First-principles data

DFT-HSE06 run on Ge3Si2Sn3 in P3m1, at 6 GPa (remark: doubtful: the step to a band edge, which was taken from another method's bands, may not hold here) finished: theoretical band gap = 0.00 eV
PET-MAD-S 1.6 (machine-learned potential) run on C4Si3Sn in P-43m, -1% uniaxial deformation along [111] finished: volume = 11.6 Å³ per atom
DFT-r2SCAN run on rutile-type O2Si, at 5 GPa finished: lowest optical phonon at the zone centre (negative if imaginary) = 227.2 cm⁻¹
DFT-PBE run on BaBiLi in P-6m2 finished: volume = 34.2 Å³ per atom
DFT-PBE run on BaPb in Cmcm finished: density of states within about 0.2 eV of the Fermi level = 0.423 states/eV per atom, mean Fermi velocity = 3.799 10⁵ m/s
DFT-PBEsol run on HfPtSSe3, nanosheet finished: lattice constant a = 3.657 Å, lattice constant b = 6.014 Å, mean distance to the nearest neighbour = 2.498 Å, height between the outermost atoms = 3.281 Å, shortest distance from S to its first shell of neighbours = 2.475 Å, longest distance from S to its first shell of neighbours = 2.480 Å
DFT-PBEsol run on C8PbSi7 in P3m1 finished: lattice constant a = 3.148 Å, lattice constant c = 20.83 Å, density = 4.643 g/cm³, mean distance to the nearest neighbour = 1.899 Å, shortest distance from Pb to its first shell of neighbours = 2.116 Å, longest distance from Pb to its first shell of neighbours = 2.285 Å
PET-OMat-S (machine-learned potential) run on Hf3Zr2CN4 in R3m (remark: without LO-TO splitting) finished: highest zone-center phonon = 607 cm⁻¹